Computed values

amorphous InZnO_x (In/Zn = 1/3), Zn atom (bonded to 4 O; 3.79 Å from the defect) at an O vacancy (charge +2; the missing O was bonded to 4 Zn; nearest metals Zn at 2.2 Å, Zn at 2.4 Å, Zn at 2.5 Å, Zn at 2.8 Å and Zn at 3.5 Å) by DFT (r2SCAN) (remark: such values missed their lab check; a learned potential made the glass) => zinc-67 quadrupolar coupling C_Q 24.2 MHz, EFG asymmetry parameter η 0.70
amorphous indium gallium zinc oxide with an atomic ratio of In:Ga:Zn = 2:1:3, Zn atom (bonded to 4 O at 1.89 to 2.00 Å), defect-free, quenched sample 3 by HSE06 on r2SCAN geometries (remark: such values missed their lab check; a learned potential made the glass) => zinc-67 quadrupolar coupling C_Q -20.3 MHz
amorphous indium gallium zinc oxide with an atomic ratio of In:Ga:Zn = 5:1:6, Zn atom (bonded to 4 O; 3.05 Å from the defect) at interstitial H (charge -1; as a hydroxyl; nearest metals Zn at 2.3 Å, Zn at 2.6 Å, In at 2.7 Å, In at 2.9 Å and In at 2.9 Å) by HSE06 on r2SCAN geometries (remark: such values missed their lab check; a learned potential made the glass; it may ionize in a larger cell; metals trap two of the electrons, and in HSE06 such forms are almost never as stable as charge +1; includes a lasting rearrangement of the glass) => zinc-67 quadrupolar coupling C_Q 20.0 MHz
amorphous indium gallium zinc oxide with an atomic ratio of In:Ga:Zn = 1:1:2, Zn atom (bonded to 4 O; 2.99 Å from the defect) at interstitial H (charge -1; as a hydroxyl; nearest metals Zn at 2.2 Å, In at 2.4 Å, Zn at 2.4 Å, Zn at 2.7 Å and Zn at 3.0 Å) by LAK on r2SCAN geometries (remark: such values missed their lab check; a learned potential made the glass; it may ionize in a larger cell; metals trap two of the electrons, and in HSE06 such forms are almost never as stable as charge +1; the sign means little, as η is near 1) => zinc-67 quadrupolar coupling C_Q 19.9 MHz
amorphous GaZnO_x (Ga/Zn = 1/1), Zn atom (bonded to 4 O at 1.94 to 2.02 Å) (the lower in coupling of 2 such), defect-free, quenched sample 5 by DFT (r2SCAN) (remark: such values missed their lab check; a learned potential made the glass) => zinc-67 quadrupolar coupling C_Q 16.3 MHz, EFG asymmetry parameter η 0.63
amorphous GaZnO_x (Ga/Zn = 1/2), Zn atom (bonded to 4 O; 2.89 Å from the defect) at an O vacancy holding two H (charge +2; as one H on metal and a hydroxyl; the missing O was bonded to 2 Ga and 1 Zn; nearest metals Ga at 1.9 Å, Ga at 1.9 Å, Ga at 2.9 Å, Zn at 3.0 Å and Zn at 3.3 Å) by HSE06 on r2SCAN geometries (remark: such values missed their lab check; a learned potential made the glass) => zinc-67 quadrupolar coupling C_Q 24.1 MHz
amorphous InZnO_x (In/Zn = 1/2), Zn atom (bonded to 4 O; 2.54 Å from the defect) at interstitial H (charge -1; as a hydroxyl; nearest metals Zn at 2.2 Å, Zn at 2.4 Å, Zn at 2.5 Å, In at 2.7 Å and In at 2.7 Å) by LAK on r2SCAN geometries (remark: such values missed their lab check; a learned potential made the glass; metals trap two of the electrons, and in HSE06 such forms are almost never as stable as charge +1; includes a lasting rearrangement of the glass) => zinc-67 quadrupolar coupling C_Q 17.8 MHz
amorphous InZnO_x (In/Zn = 2/1), Zn atom (bonded to 4 O; 3.52 Å from the defect) at an O vacancy holding two H (charge +2; as one H on metal and a hydroxyl; the missing O was bonded to 4 In; nearest metals In at 1.9 Å, In at 2.4 Å, In at 2.5 Å, In at 2.9 Å and Zn at 3.5 Å) by LAK on r2SCAN geometries (remark: such values missed their lab check; a learned potential made the glass) => zinc-67 quadrupolar coupling C_Q 10.7 MHz
amorphous GaZnO_x (Ga/Zn = 2/1), Zn atom (bonded to 4 O; to 3 O without the defect; 3.12 Å from the defect) at interstitial H (charge -1; as a hydroxyl; nearest metals Ga at 2.4 Å, Zn at 2.6 Å, Zn at 2.7 Å, Zn at 3.1 Å and Ga at 3.2 Å) by HSE06 on r2SCAN geometries (remark: such values missed their lab check; a learned potential made the glass; metals trap two of the electrons; the sign means little, as η is near 1) => zinc-67 quadrupolar coupling C_Q 24.9 MHz
amorphous GaZnO_x (Ga/Zn = 5/1), Zn atom (bonded to 6 O at 2.05 to 2.42 Å), defect-free, quenched sample 6 by DFT (r2SCAN) (remark: such values missed their lab check; a learned potential made the glass) => zinc-67 quadrupolar coupling C_Q 10.7 MHz, EFG asymmetry parameter η 0.74
amorphous indium gallium zinc oxide with an atomic ratio of In:Ga:Zn = 2:1:2, Zn atom (neighbours O at 2.03, 2.03 and 2.05 Å; H at 1.54 Å; nearest metal Zn at 2.67 Å; 1.54 Å from the defect) at an O vacancy with one H 2.2 Å away (charge -1; as H on metal; the missing O was bonded to 1 In and 3 Zn; the metals nearest to the vacant site are Zn at 1.5 Å, In at 1.9 Å, Zn at 2.4 Å, Zn at 2.5 Å and Zn at 3.7 Å) by LAK on r2SCAN geometries (remark: such values missed their lab check; a learned potential made the glass; metals trap two of the electrons, and in HSE06 such forms are almost never as stable as charge +1) => zinc-67 quadrupolar coupling C_Q -31.6 MHz, EFG asymmetry parameter η 0.78
amorphous indium gallium zinc oxide with an atomic ratio of In:Ga:Zn = 1:4:1, Zn atom (neighbours O at 1.94, 1.98, 2.01 and 2.10 Å; nearest metal Ga at 2.90 Å; 2.41 Å from the defect) at interstitial H (charge +1; as a hydroxyl; nearest metals Zn at 2.4 Å, In at 2.7 Å, In at 2.8 Å, Zn at 2.9 Å and Ga at 3.2 Å) by DFT (r2SCAN) (remark: such values missed their lab check; a learned potential made the glass) => zinc-67 quadrupolar coupling C_Q 33.4 MHz, EFG asymmetry parameter η 0.13